Simulation summary

An O atom (bonded to 1 In and 2 Ga; 3.02 Å from the defect) at an O vacancy (charge 0; the missing O was bonded to 2 In and 1 Ga; nearest metals In at 1.9 Å, In at 1.9 Å, Ga at 3.0 Å, In at 3.1 Å and Ga at 3.5 Å) in amorphous form of InGaZnO4 was studied in r2SCAN (remark: such values missed their lab check; a learned potential made the glass), where its C_Q(¹⁷O) equals 5.59 MHz and its asymmetry η_Q of the quadrupole coupling tensor equals 0.66.
Ta2Te3 in C2/m, monoclinic (r2SCAN structure, axes b < c < a) was studied in PBEsol + Boltzmann transport with a constant mean free path (remark: not checked against measurements; without dispersion, so weakly bound layers or chains may lie too far apart), where its transverse ordinary magnetoresistance Δρ/ρ_0 (three-axis mean, B × mean free path = 100 T·nm) equals 1.6 %, its transverse ordinary magnetoresistance Δρ/ρ_0 (three-axis mean, B × mean free path = 1000 T·nm) equals 54 %, its three-axis-averaged longitudinal orbital magnetoresistance at Bλ = 100 T·nm equals 0.77 % and its three-axis-averaged longitudinal orbital magnetoresistance at Bλ = 1000 T·nm equals 20 %.
Within r2SCAN+rVV10, Pca2₁ ZrO2 with 12.5% Lu on cation sites, compensated by vacancies on 3.12% of O sites (stress-free, one quasi-random Zr28Lu4O62 cell, single domain, axis 1 the long one and 3 along the polarization as counted from fluorite) is found to have a clamped-ion elastic modulus C33 of 419 GPa.
Within harmonic transition-state theory on rev-vdW-DF2, Ir(211): O2* → 2 O* (remark: this method missed its lab check on barriers; it probably has a faster way to split) is found to have a lg(k_fwd/s⁻¹) at 200 °C of 13.0, a lg(k_fwd/s⁻¹) at 300 °C of 13.0, a lg(k_fwd/s⁻¹) at 400 °C of 13.0, a log10 of the backward rate constant in site⁻¹ s⁻¹ at 300 °C and unit coverages of -10.4 and a reactive sticking coefficient at 300 °C (log10) of 0.0.
monoclinic (P21/c) ZrO2 with Ga on 6.25% of the cation sites and compensating vacancies on 1.56% of the O sites (clamped to the polar phase's (111) plane at +3% biaxial strain, in its own lowest orientation, one quasi-random Zr30Ga2O63 cell) was studied in r2SCAN (remark: not checked against measurements), where its tr(ε^S)/3 (static, relative) equals 22.6, its static permittivity normal to the film at fixed strain, with its long axis at about 55° to the film's normal, its twofold axis at about 55° to the film's normal and the normal within its obtuse angle equals 21.8, its ε_∞ (mean) equals 4.91, its ε_min^S (static, smallest principal value) equals 19.1, its intermediate principal component of the static permittivity tensor (clamped) equals 22.3 and its highest principal component of the static clamped-strain permittivity equals 26.6.
Within LAK on r2SCAN geometries, an In atom (bonded to 6 O; to 5 O without the defect; 2.65 Å from the defect) at interstitial H (charge -1; as a hydroxyl; nearest metals Zn at 2.6 Å, In at 2.7 Å, In at 2.8 Å, Zn at 2.9 Å and In at 3.1 Å) in non-crystalline In-Zn oxide of metal composition In:Zn = 2:1 (remark: such values missed their lab check, which had only other elements; a learned potential made the glass; it may ionize in a larger cell; metals trap two of the electrons, and in HSE06 such forms are almost never as stable as charge +1) is found to have a ¹¹⁵In C_Q of -317 MHz.
the reaction HMe-amd* → Me-amd* + H* on Ni(111) (HMe-amd: N,N'-dimethylacetamidine, Me-amd: N,N'-dimethylacetamidinate) was studied in harmonic transition-state theory on RPBE//rev-vdW-DF2, where its log10 of the backward rate constant in site⁻¹ s⁻¹ at 300 °C and unit coverages equals 6.8 and its reactive sticking coefficient at 300 °C (log10) equals -8.9.
P replacing Ga (P_Ga) in zinc-blende gallium arsenide (charge +2, no free-carrier scattering, 1e20 defects/cm³) was studied in PBEsol (partly with r2SCAN force constants) + T-matrix and Boltzmann transport (remark: the same calculation in r2SCAN missed its lab check on dopants that give free carriers; the defect's scattering is probably a little low), where its defect contribution to the mean phonon scattering rate at 0.5 THz equals 0.0085 ns⁻¹, its defect contribution to the mean phonon scattering rate at 1 THz equals 0.16 ns⁻¹, its defect contribution to the mean phonon scattering rate at 1.5 THz equals 2.4 ns⁻¹, its defect contribution to the mean phonon scattering rate at 2 THz equals 30 ns⁻¹, its defect contribution to the mean phonon scattering rate at 3 THz equals 59 ns⁻¹ and its defect contribution to the mean phonon scattering rate at 4 THz equals 4.2 ns⁻¹.
Within HSE06-D3(BJ)//r2SCAN+rVV10, the ligand transfer F* + GeCl4 → Cl* + GeFCl3, which hands Cl to a top Hf atom (originally bonded to 6 F) on HfF4(100) (1.52 nm² cell) (remark: not checked against measurements) is found to have a binding energy of the reactant on the surface before reaction (negative if bound) of -0.60 eV, a net reaction energy including product desorption, relative to the separated reactants of 0.32 eV, an E(adsorbed products) − E(separated reactants) of -0.32 eV and a desorption energy of the volatile product of 0.64 eV.
Within ωB97M-V//ωB97X-D3(BJ), the gas-phase ion-pair formation e⁻ + TiCl3(O2CH) → TiCl3⁻ + O2CH⁺ (rearranged) + e⁻ (remark: not checked against measurements; far from the other functionals) is found to have a 0 K thermochemical threshold energy of 9.08 eV.
Within r2SCAN+rVV10, the reaction Zn* + 2 F* + 2 H2(g) → Zn vacancy + ZnH2(g) + 2 HF(g) at a top Zn atom (originally bonded to 4 F and 1 O) on fluorinated wurtzite ZnO(10-10) with 11.9 F/nm² (1.34 nm² cell) (remark: this method missed its lab check on which materials etch; the surface is metastable, as it has a lower form) is found to have a net reaction energy per atom removed of 3.81 eV.
Sc_B at the ISF on the (111) plane in boron nitride (BN) in F-43m, cubic (charge 0) was studied in r2SCAN (remark: not checked against measurements), where its ΔE_seg (site adjacent to the fault plane, nearest position, negative = segregation favored) equals -0.721 eV and its change in fault energy per 1% of sites, estimated for a dilute random solid solution equals -28.3 mJ/m².
Within scalar-relativistic MP2, the Ge–Sr pair (neutral atoms, isolated) (lowest electronic state found, relative to the separate atoms) (remark: not checked against measurements) is found to have an energy relative to the separated atoms at R = 2.6 Å of -0.864 eV.
A Si atom (bonded to 3 N at 1.76 to 1.82 Å; 1.6 Å from the defect's centre; 3.8 Å into the amorphous Si3N4 from the interface at the metal face (0001) of Al0.25Ga0.75N) at an N vacancy (charge -1; 3.4 Å into the amorphous Si3N4 from the interface at the metal face (0001) of Al0.25Ga0.75N) in a stack of Si3N4/Al0.25Ga0.75N (polar faces) was studied in PBEsol ΔSCF on HSE06 geometries (remark: atoms' shifts narrowly missed their lab check; one small model of the interface; the frozen core made Si's shifts 12% too large in test molecules), where its Si 2p binding energy shift with respect to the same atom without the defect equals -1.82 eV, its Si 2p binding-energy shift excluding final-state screening, vs. the same atom with no defect equals -1.31 eV and its final-state contribution to the Si 2p core-level shift relative to the same atom without the defect equals -0.51 eV.
The reaction OH* + Si(OH)(OtBu)3 → C12H27O4Si* + H2O (Si(OH)(OtBu)3 = tris(tert-butoxy)(hydroxy)silane) on methylated amorphous SiO2 (a model of SiOCH), with 2.8 Si-CH3 and 1.4 OH per nm² (1.45 nm² cell, gas at 10 Pa) was studied in transition-state theory on r2SCAN+rVV10 (remark: this method missed its lab check on sticking probabilities; one patch of a glass that a learned potential made; the slab may have a lower form; with estimated vibrations), where its log10 of the site-normalised net rate (s⁻¹) at 150 °C, parallel reactions not considered equals -8.7, its log10 of the site-normalised net rate (s⁻¹) at 250 °C, parallel reactions not considered equals -7.9, its log10 of the site-normalised net rate (s⁻¹) at 350 °C, parallel reactions not considered equals -7.3 and its log10 of the site-normalised net rate (s⁻¹) at 450 °C, parallel reactions not considered equals -6.8.
Within rev-vdW-DF2//r2SCAN+rVV10, the reaction Ru(dmbd)(CO)3 → Ru(dmbd)(CO)2* + CO* (Ru(dmbd)(CO)3 = tricarbonyl(2,3-dimethylbutadiene)ruthenium) at a full inhibitor layer of butanal (bound by butanal → C4H7O* + ½ H2; 3.8 per nm²), less one molecule per cell, on bare Ru(0001) (1.57 nm² cell) (remark: not checked against measurements; the inhibitors move aside, over an unknown barrier) is found to have an E(adsorbed products) − E(separated reactants) of -2.52 eV.
the gas-phase dissociation W(NtBu)2(NMe2)⁺ → W(NtBu)(NMe2)⁺ + NtBu was studied in ωB97M-V//ωB97X-D3(BJ) (remark: not checked against measurements; a ground state's spin is unsure; spin-contaminated), where its energy of dissociation at 0 K equals 5.26 eV.
Within ωB97M-V//ωB97X-D3(BJ), the reaction W(CO)(NH3)⁺(g) → W(NH3)⁺(g) + CO(g) (remark: not checked against measurements) is found to have an energy of dissociation at 0 K of 1.68 eV.
one Ru atom on free-standing pristine graphene, at 6% biaxial tension was studied in r2SCAN+rVV10 (remark: this method missed its lab check), where its depth of the deepest binding site below the free-atom energy (positive if bound) equals 2.22 eV, its transition-state energy for penetration relative to the free atom equals 1.14 eV, its adsorption energy at the most stable site relative to bulk Ru, negative if more stable than the bulk equals 4.46 eV and its transition-state energy for passing through the sheet, relative to bulk Ru equals 7.82 eV.
Within binary-encounter-Bethe (BEB) theory on Hartree-Fock orbitals with an ωB97M-V threshold, gaseous SeEt2 (name: diethylselenium) (remark: not checked against measurements) is found to have a total ionization cross section at an incident electron energy of 70 eV of 15.5 Å², a total ionization cross section at an incident electron energy of 100 eV of 14.8 Å², a total ionization cross section at an incident electron energy of 200 eV of 11.4 Å², a total ionization cross section at an incident electron energy of 500 eV of 6.54 Å² and a total ionization cross section at an incident electron energy of 1000 eV of 3.92 Å².
Within rev-vdW-DF2//r2SCAN+rVV10, the reaction BuPO3H2 → O2P(OH)Bu* + H* (by O-H scission; BuPO3H2 = butylphosphonic acid) on clean W(110) surface (1.13 nm² cell) (remark: r2SCAN+rVV10 missed its lab check on barriers) is found to have a reaction barrier from the adsorbed state of 0.11 eV and a transition-state energy relative to the separated reactants of -1.64 eV.
Within B3LYP-D4/C-PCM, the second transition state in the aqueous cleavage of the Si-N bond of Si(NHSiH3)2F-NHSiH3 (a cluster model of silicon nitride) by HO2⁻ (keeping its O-O bond) (3 further explicit waters, etchant at 1 mol/L, associative path; at this point: H transfer) is found to have a Si-N bond distance (bond to the leaving group) of 1.841 Å and an abs(ν_imag) of 914 cm⁻¹.
Within transition-state theory on rev-vdW-DF2//r2SCAN+rVV10, the reaction O-H* + SiMe3(NHSiMe3) → O-SiMe3* + SiMe3(NH2) (SiMe3(NHSiMe3) = hexamethyldisilazane) on amorphous HfO2 with 6.7 OH per nm² (1.19 nm² cell, gas at 10 Pa) (remark: not checked against measurements; one patch of a glass that a learned potential made) is found to have an E_a,des of the gaseous product at 250 °C (Arrhenius) of 0.66 eV and a log10(k_des/s⁻¹) of the gaseous product at 250 °C of 12.6.
Within r2SCAN, a single Ru atom inserted into the a-Si:H network at 10 at.% H (charge +2, Fermi level at mid-gap, mean over cells' lowest sites) (remark: not checked against measurements; a learned potential made the glass; charge or spin leaves the guest in some cells; the glass settled further in some cells) is found to have an E_sol vs. bulk Ru of 0.57 eV and an E_sol vs. isolated Ru atom of -5.70 eV.
Within rev-vdW-DF2, Al(N(CH3)2)2(CH3) adsorbed on Al-terminated Al3Ta(110) (remark: this method missed its lab check) is found to have an adsorption energy ΔE_ads (exothermic negative) of -2.88 eV and a ΔE_f [Al(s), CH4(g), NH3(g), H2(g) reference] of 1.03 eV.
A surface Si atom (bonded to 3 Co and 3 Si, and to O of the adsorbate; 0.1 Å below the adsorbate-free surface's top heavy atom) beside reacted EtCOOH (split into C3H5O (on Co and Si) and OH (on Si)) on CoSi2(111) (bare, Si-Co-Si termination) (coverage 0.91 per nm²) was studied in PBEsol ΔSCF on r2SCAN+rVV10 geometries (remark: its lab check passed, but had no case like this; other products may be lower), where its Fermi-referenced Si 2p3/2 XPS binding energy calibrated to a single measured peak equals 99.86 eV and its Si 2p3/2 core-level shift with respect to the substrate line equals 0.28 eV.
the gas-phase dissociation CF3CH=CHF → CF3 + CHF=CH (parent molecule: (E)-1,3,3,3-tetrafluoropropene) was studied in PBE0-D3(BJ)//ωB97X-D3(BJ) (remark: not checked against measurements), where its energy required to break the bond at T = 0 K equals 4.62 eV.
Within r2SCAN+rVV10, HNMe2 adsorbed on Si(100)-(2×1), with one F on each dimer atom (coverage 0.85 per nm², intact) (remark: not checked against measurements) is found to have an adsorbate binding energy E_b (more negative = stronger binding) of -0.81 eV.
Within PBEsol at r2SCAN's lattice, a defect pair of B replacing Be and Li replacing Be (B_Be–Li_Be) in wurtzite beryllium oxide in P63mc, hexagonal (charge 0, Cs symmetry) is found to have a d_min(B–O) at the defect of 1.456 Å and an interatomic distance d_Li–O from the defect Li, averaged over 4 adjacent O atoms of 1.810 Å.
polar orthorhombic ZrO2 (space group Pca2_1) with 12.5% of the cations replaced by La and 6.25% of the anions replaced by F (stress-free, one quasi-random Zr28La4O60F4 cell) was studied in HSE06 (remark: not checked against measurements), where its computed energy gap (counting any defect levels) equals 5.50 eV.
An O atom (bonded to 1 In, 1 Ga and 1 Zn; 3.22 Å from the defect) at interstitial H (charge -1; as a hydroxyl; nearest metals Ga at 2.3 Å, In at 2.7 Å, In at 2.7 Å, Zn at 3.1 Å and In at 3.2 Å) in a-InGaZnO (In:Ga:Zn = 3:1:2) was studied in LAK on r2SCAN geometries (remark: such values missed their lab check; a learned potential made the glass; metals trap two of the electrons, and in HSE06 such forms are almost never as stable as charge +1; includes a lasting rearrangement of the glass), where its C_Q(¹⁷O) equals 3.11 MHz.
The etch reaction 1/2 Y2O3(s) + 3 HCl(g) + PMe3(g) → YCl3(PMe3)(g) + 1.5 H2O(g) of Y2O3 (bulk) in Ia-3 was studied in r2SCAN+rVV10, where its net reaction energy per atom removed equals -0.29 eV.